At the DFT (r2SCAN) level, Sr$_{4}$Ga$_{2}$Si$_{5}$ (P2/m) shows a mean Bader effective charge Q$_{B}$ of Sr of 1.35 e, a mean Bader effective charge Q$_{B}$ of Ga of -0.50 e and a mean Bader effective charge Q$_{B}$ of Si of -0.88 e.
According to r2SCAN+rVV10, C$_{18}$H$_{20}$CoN$_{4}$O$_{6}$ (P-1) has a mean Bader effective charge Q$_{B}$ of N of -1.33 e, a mean Bader effective charge Q$_{B}$ of H of 0.23 e, a mean Bader effective charge Q$_{B}$ of Co of 1.41 e, a mean Bader effective charge Q$_{B}$ of C of 0.39 e and a mean Bader effective charge Q$_{B}$ of O of -1.27 e.
At the DFT (r2SCAN) level, PdTi$_{3}$S$_{6}$ (P-31c) shows a mean Bader effective charge Q$_{B}$ of Pd of 0.41 e, a mean Bader effective charge Q$_{B}$ of Ti of 1.79 e and a mean Bader effective charge Q$_{B}$ of S of -0.96 e.
According to DFT (r2SCAN), TaNbRuRh (I-4m2) has a mean Bader effective charge Q$_{B}$ of Ta of 1.12 e, a mean Bader effective charge Q$_{B}$ of Nb of 1.10 e, a mean Bader effective charge Q$_{B}$ of Ru of -1.08 e and a mean Bader effective charge Q$_{B}$ of Rh of -1.14 e.
At the DFT (r2SCAN) level, orthorhombic EuNbO$_{3}$ shows a mean Bader effective charge Q$_{B}$ of Eu of 1.63 e, a mean Bader effective charge Q$_{B}$ of Nb of 2.44 e and a mean Bader effective charge Q$_{B}$ of O of -1.36 e.
At the r2SCAN+rVV10 level, BaYPdSe$_{3}$ (P2$_{1}$/m) shows a mean Bader effective charge Q$_{B}$ of Ba of 1.44 e, a mean Bader effective charge Q$_{B}$ of Y of 1.95 e, a mean Bader effective charge Q$_{B}$ of Pd of -0.04 e and a mean Bader effective charge Q$_{B}$ of Se of -1.12 e.
At the DFT (r2SCAN) level, Ca$_{2}$Pt$_{4}$Zn$_{5}$ (Fmmm) shows a mean Bader effective charge Q$_{B}$ of Ca of 1.46 e, a mean Bader effective charge Q$_{B}$ of Pt of -1.10 e and a mean Bader effective charge Q$_{B}$ of Zn of 0.30 e.
At the DFT (r2SCAN) level, BaNi8As4 (I4/m) shows a mean Bader effective charge Q$_{B}$ of Ba of 1.31 e, a mean Bader effective charge Q$_{B}$ of Ni of 0.05 e and a mean Bader effective charge Q$_{B}$ of As of -0.43 e.
At the DFT (r2SCAN) level, InTaF$_{6}$ (P1) shows a mean Bader effective charge Q$_{B}$ of In of 1.00 e, a mean Bader effective charge Q$_{B}$ of Ta of 3.28 e and a mean Bader effective charge Q$_{B}$ of F of -0.71 e.
According to r2SCAN+U, CuMg14VO16 (Pmmm) has a mean Bader effective charge Q$_{B}$ of Cu of 0.88 e, a mean Bader effective charge Q$_{B}$ of Mg of 1.74 e, a mean Bader effective charge Q$_{B}$ of V of 1.71 e and a mean Bader effective charge Q$_{B}$ of O of -1.69 e.
At the r2SCAN+U level, Sr$_{2}$CoPdO$_{6}$ (P-1) shows a mean Bader effective charge Q$_{B}$ of Sr of 1.65 e, a mean Bader effective charge Q$_{B}$ of Co of 1.69 e, a mean Bader effective charge Q$_{B}$ of Pd of 1.45 e and a mean Bader effective charge Q$_{B}$ of O of -1.07 e.
At the r2SCAN+U level, U$_{3}$O$_{7}$F (Amm2) shows a mean Bader effective charge Q$_{B}$ of U of 2.94 e, a mean Bader effective charge Q$_{B}$ of O of -1.15 e and a mean Bader effective charge Q$_{B}$ of F of -0.77 e.
According to r2SCAN+rVV10, CdInSnCl$_{5}$ (C2/c) has a mean Bader effective charge Q$_{B}$ of Cd of 1.18 e, a mean Bader effective charge Q$_{B}$ of In of 0.82 e, a mean Bader effective charge Q$_{B}$ of Sn of 1.36 e and a mean Bader effective charge Q$_{B}$ of Cl of -0.67 e.
According to DFT (r2SCAN), PtAuF$_{6}$ (P-1) has a mean Bader effective charge Q$_{B}$ of Pt of 2.04 e, a mean Bader effective charge Q$_{B}$ of Au of 1.30 e and a mean Bader effective charge Q$_{B}$ of F of -0.56 e.
According to DFT (r2SCAN), TaMn$_{2}$Pd$_{9}$ (P4/mmm) has a mean Bader effective charge Q$_{B}$ of Ta of 1.66 e, a mean Bader effective charge Q$_{B}$ of Mn of 0.95 e and a mean Bader effective charge Q$_{B}$ of Pd of -0.39 e.
According to DFT (r2SCAN), SrMgZnIn$_{2}$ (I-4m2) has a mean Bader effective charge Q$_{B}$ of Sr of 1.37 e, a mean Bader effective charge Q$_{B}$ of Mg of 1.40 e, a mean Bader effective charge Q$_{B}$ of Zn of -0.38 e and a mean Bader effective charge Q$_{B}$ of In of -1.20 e.